According to DFT (r2SCAN), La2Pd3 (space group Cmce) has a mean Bader atomic volume of lanthanum of 22.5 Å3 and a mean Bader atomic volume of palladium of 22.8 Å3.